| formula | symmetry | case | functional | remark | result |
|---|---|---|---|---|---|
| Mg-Ni-Sn compound Mg14NiSn | Amm2, no. 38 | neutral magnesium monovacancy (site 4 of 7), 32-atom host supercell | SCAN+rVV10 | - | density of states N(E) averaged over approximately E_F ± 0.4 eV 0.384 states/eV per atom |
| ordered AlP0.5As0.25Sb0.25(11-20) surface | P3m1, no. 156 | film 4.0 angstroms in thickness | PBEsol+D3(BJ) | - | computed minimum direct band gap 2.004 eV |
| Ti-Zn-Al compound Ti2ZnAl | P4/mmm, no. 123 | - | PBEsol | - | lowest zone-centre optic mode frequency (negative when imaginary) 161.2 1/cm |
| Cu3AsSe4 | Pmn21, no. 31 | neutral copper monovacancy (site 1 of 2), 32-atom host supercell | HSE06 | - | density of states N(E) averaged over approximately E_F ± 0.4 eV 0.228 states/eV per atom |
| beryllium cadmium zinc sulfide BeCd2ZnS4 | R3m, no. 160 | - | vdW-DF2 | - | reciprocal of the direction-averaged inverse hole effective mass 0.441 mₑ |
| Cu3Al | Pmmn | Au substituting for Al, 1 in 8 | PBEsol | - | ΔE_sub 0.76 eV |
| CdZnS2 | Pmm2 | neutral Cd vacancy (site 1 of 2), 24-atom cell, from the pure elements | r2SCAN | - | ΔE_f 4.26 eV |
| Hf3Zr3CN5 | P3m1, no. 156 | neutral hafnium monovacancy (site 1 of 3), pure-element reservoirs, 36-atom supercell | PBEsol | doubtful | ΔE_f 3.61 eV |
| ZnCdMnNbO6 | P1, no. 1 | - | r²SCANh | - | computed E_gap 1.99 eV |
| niobium germanide Nb5Ge | Cmmm, no. 65 | (010) surface, film 20.3 angstroms in thickness | r²SCAN+SOC | - | surface energy 2.67 J m⁻² |
| ordered SrMg0.5Zn0.5(110) surface | P4/mmm, no. 123 | film 13.7 angstroms in thickness | LDA | - | vacuum work function 2.90 eV |
| gallium aluminum antimonide GaAl5Sb6 | R3, no. 146 | cadmium atom occupying a gallium lattice site, 1/4 substitution | MS1 | - | computed maximum gap around the Fermi energy 1.090 eV; computed E_gap (HOMO-LUMO) 0.000 eV |
| Co-Pd-Al compound Co2PdAl3 | P4/mmm, no. 123 | (110) surface, film 4.0 angstroms in thickness | HSE12s | - | density of states N(E) averaged over approximately E_F ± 0.2 eV 0.208 states/eV per atom; spin polarization ratio near the Fermi energy 28.37 %; maximum local spin moment 1.904 μB |
| In5AlP5As | Cm, no. 8 | antimony atom occupying a phosphorus lattice site (site 1 of 5), 1/15 substitution | RS-DDH | - | computed maximum gap around the Fermi energy 1.256 eV; computed E_gap (HOMO-LUMO) 1.256 eV |
| ordered Zr0.4Ti0.6N | Immm, no. 71 | - | r2SCAN | - | ΔH_f -1.88 eV atom⁻¹ |
| Au-Ag-Zn compound Au2AgZn | P4/mmm, no. 123 | (110) surface, film 8.3 angstroms in thickness | r²SCAN+SOC | doubtful | density of states N(E) averaged over approximately E_F ± 0.2 eV 0.288 states/eV per atom |